Computed values

- hexagonal HfSiC₂ in P6₃mc, #186, under biaxial strain of +1.5% in the (0001) plane: DFT (PBE) strain perpendicular to the (0001) plane -0.781 %
- LaYAl2S6 in R32, -1.2% biaxial strain in the (0001) plane: DFT (PBEsol) strain perpendicular to the (0001) plane 1.177 %
- wurtzite boron nitride, under biaxial strain of -0.75% in the (0001) plane: DFT (PBE) strain perpendicular to the (0001) plane 0.087 %
- trigonal Si₃As₄ in P31c, #159, under biaxial strain of -2.4% in the (0001) plane: DFT (PBEsol) strain perpendicular to the (0001) plane 1.374 %
- trigonal CuGeSb₂S₅ in P3m1, #156, under biaxial strain of -0.5% in the (0001) plane: rev-vdW-DF2 strain perpendicular to the (0001) plane 0.509 %
- hcp iridium in P6₃/mmc, #194, under biaxial strain of -1% in the (0001) plane: r2SCAN meta-GGA strain perpendicular to the (0001) plane 0.857 %
- trigonal ordered Cd₀.₅Zn₀.₅S in P3m1, #156, under biaxial strain of +2.4% in the (0001) plane: DFT (PBE) strain perpendicular to the (0001) plane -1.627 %
- trigonal TiNb₃Al₂C₂ (titanium niobium aluminum carbide) in P-3m1, #164, under biaxial strain of +1% in the (0001) plane: DFT (PBE) strain perpendicular to the (0001) plane -0.729 %
- O3-type NaCrS2 in R-3m, -3% biaxial strain in the (0001) plane: DFT (PBEsol) strain perpendicular to the (0001) plane 2.383 %
- TiO2 in P3121, +1.2% biaxial strain in the (0001) plane: DFT (PBEsol) strain perpendicular to the (0001) plane -1.578 %
- hexagonal PtPdSi (platinum palladium silicide) in P-62m, #189, under biaxial strain of -0.5% in the (0001) plane: DFT (PBE) strain perpendicular to the (0001) plane 0.793 %
- trigonal Sn₃SeTe₂ in P-3m1, #164, under biaxial strain of -1.5% in the (0001) plane: DFT (PBEsol) strain perpendicular to the (0001) plane 1.573 %